* a-InZnO (In:Zn = 1:2), O atom (bonded to 4 Zn; 3.91 Å from the defect) at interstitial H (charge -1; as a hydroxyl; nearest metals Zn at 2.2 Å, Zn at 2.2 Å, Zn at 2.6 Å, In at 2.7 Å and In at 2.9 Å): r²SCAN (remark: such values missed their lab check; a learned potential made the glass; it may ionize in a larger cell; metals trap two of the electrons, and in HSE06 such forms are almost never as stable as charge +1) ¹⁷O NMR quadrupolar coupling parameter C_Q -1.92 MHz, η (EFG) 0.82
* amorphous InGaZnO_x (In/Ga/Zn molar ratio 1/3/6), Ga atom (neighbours O at 1.79, 1.84, 1.84 and 1.89 Å; nearest metal Ga at 3.00 Å; 3.64 Å from the defect) at an O vacancy (charge +2; the missing O was bonded to 1 Ga and 3 Zn; nearest metals Zn at 1.7 Å, Ga at 2.3 Å, Ga at 2.6 Å, Zn at 2.8 Å and Zn at 2.8 Å): LAK ΔSCF on r2SCAN geometries (remark: not checked against measurements; a learned potential made the glass; includes a lasting rearrangement of the glass; without the cell's charged background, about 0.2 eV higher per unit of positive charge) Ga 2p XPS binding energy shift vs. the mean over Ga atoms in the defect-free film -0.20 eV
* Be-doped GaAlAs₂ (P-4m2, 3.12% of Ga sites substituted, 3.4×10²⁰ cm⁻³), ordered alloy, periodically repeated neutral dopants, lattice constants fixed at the undoped r2SCAN values, no SOC: r²SCAN (remark: not checked against measurements) computed undoped host band gap 1.448 eV
* β-Ga2O3 (C2/m) with Ta on 8.33% of the Ga sites (3.2×10²¹ cm⁻³), periodic array of neutral dopants, site beside 6 O, at the undoped r2SCAN lattice, site symmetry m, no spin-orbit coupling: HSE06 on r2SCAN geometries (remark: not checked against measurements; dopant states pin the Fermi level, so the carrier count is an estimate) shift ΔE of the lowest CBM-derived majority-spin level upon doping -0.514 eV, share of spectral weight held by the lowest level resulting from the splitting of the majority-spin CBM 28 %, energy shift upon doping of the second-lowest majority-spin level of the split conduction band minimum 0.038 eV, spectral weight of the second-lowest level into which the conduction band edge splits, majority spin 68 %
* reaction Al(N(CH3)2)3* → Al(N(CH3)2)2* + N(CH3)2* on Al/Sc-terminated Al3Sc(111) precovered with 2.0 Me-amd per nm², 2.03 nm² cell, Me-amd: N,N'-dimethylacetamidinate: harmonic transition-state theory on RPBE//rev-vdW-DF2 (remark: may be too fast, as any rise to the separated fragments isn't counted; the reactant is unbound in this method, so this means little) 200 °C forward rate constant, log10(k/s⁻¹) 5.2, 300 °C forward rate constant, log10(k/s⁻¹) 6.6, 400 °C forward rate constant, log10(k/s⁻¹) 7.6
* a-InGaO (In:Ga = 2:1), O atom (bonded to 3 In at 2.02 to 2.12 Å), no defects, quench #7: r²SCAN (remark: such values missed their lab check; a learned potential made the glass) ¹⁷O NMR quadrupolar coupling parameter C_Q 4.94 MHz, η (EFG) 0.18
* RhSi in Pnma, interstitial Br, most stable site, Br taken from Br2 gas: r2SCAN+rVV10 on rescaled r2SCAN geometries (remark: not checked against measurements; the lowest interstitial has a host atom off its site, which may take a high barrier to reach; the small cell strains the interstitial, raising its energy) heat of solution without zero-point correction 5.48 eV, solution energy with zero-point vibrational energy (ZPVE) evaluated at the r2SCAN level 5.50 eV
* a 4-atom Pt cluster on bare TiC(100), lowest form found, unreacted with the surface: PBEsol (remark: the same calculation in r2SCAN+rVV10 missed its lab check) E_b = [n E_adatom/slab − E_cluster/slab − (n − 1) E_slab]/n 0.57 eV, energy to remove one atom from the cluster as an isolated adatom 0.73 eV, excess energy per atom relative to the bulk metal 0.70 eV, energy to split into supported clusters of 2 and 2 atoms 1.00 eV